| Compound | Space group | Case | Method | Remark | Result |
|---|---|---|---|---|---|
| hexagonal Cu₅C₂S | P6₃mc | - | DFT (r2SCAN) | - | calculated E_gap 0.00 eV |
| tetragonal HgSnAs₂ | I4̄2d | - | r²SCAN+rVV10 | - | volume per atom 28.1 Å3/atom |
| tetragonal K₂MgH₄ | I4/mmm | - | DFT (r2SCAN) | - | H₂ release energy 1.23 eV per molecule; first-stage gravimetric H₂ release capacity 3.78 % |
| monoclinic Be₂Sn₂As₃P | C2 | - | r²SCAN+rVV10 | - | B0 73 GPa |
| triclinic Ba₂Si(BF₄)₂F₆(11̄0) surface | P1 | - | DFT (r2SCAN) | - | surface energy σ 0.27 J/m2 |
| orthorhombic indium orthovanadate (InVO₄) | Pban | - | DFT (r2SCAN) | - | enthalpy of formation -2.17 eV/atom |
| TiCr2Ir3 | P42/mcm | - | DFT (r2SCAN) | - | volume per atom 14.1 Å3/atom |
| La2CuTiO6 | C2/c | - | hybrid DFT (HSE06) | - | calculated E_gap 3.12 eV |
| trigonal LiPaUO₆ | P321 | - | DFT (r2SCAN) | - | enthalpy of formation -3.33 eV/atom |
| monoclinic antimony arsenide (SbAs) | C2/m | - | r²SCAN with spin-orbit coupling | - | r2SCAN+SOC band gap 0.00 eV |
| trigonal Nb₂VN₃ | P3̄m1 | - | DFT-PBEsol | - | enthalpy of formation -1.27 eV/atom |
| Dy2MgS4 | I-42d | - | DFT (r2SCAN) | 4f moments left out | total magnetic moment per atom 0.00 μB per atom |
| trigonal yttrium oxide carbodiimide (Y₂O₂(CN₂)) | P3̄m1 | (101̄1) surface | DFT (r2SCAN) | - | surface energy σ 0.76 J/m2 |
| hexagonal dithallium selenide (Tl₂Se) | P6₃/mmc | - | r²SCAN+rVV10 | - | calculated E_gap 0.00 eV |
| Be4P2S | I-4m2 | - | r²SCAN+rVV10 | - | enthalpy of formation -0.58 eV/atom |
| Ca3NbO5 | C2/m | - | DFT (r2SCAN) | - | volume per atom 14.3 Å3/atom |
| TmSc3O6 | Ibca | - | DFT (r2SCAN) | - | volume per atom 12.4 Å3/atom |
| rhombohedral Bi₂PoTeSe | R3̄m | - | r²SCAN+rVV10 | - | calculated smallest valence-to-conduction band separation at the same k-point 0.22 eV |
| orthorhombic VSbO₃ | Pnma | - | r²SCAN+U | - | rigidity modulus 72 GPa; Young's modulus E 187 GPa |
| rhombohedral Sb₂Po₂Se | R3̄m | - | rev-vdW-DF2 | - | volume per atom 32.4 Å3/atom |
| orthorhombic Re₂BeSi₃ | Amm2 | - | DFT (r2SCAN) | - | total magnetic moment per atom 0.00 μB per atom |
| tetragonal ZrNbFe₂Co₂AlSn(100) surface | P4̄m2 | - | r²SCAN+rVV10 | - | surface energy σ 2.30 J/m2 |
| W3SiN6 | P-6m2 | - | DFT (r2SCAN) | - | total magnetic moment per atom 0.00 μB per atom |
| trigonal Mn₂Te₃ | P3̄1c | - | DFT (r2SCAN) | - | largest atomic magnetic moment 4.18 Bohr magnetons; volume magnetization μ0M 0.70 T; modulus of the electron spin polarization P(EF) 94 %; ferromagnetic stabilization energy relative to the lowest competing magnetic order 51 meV per magnetic atom |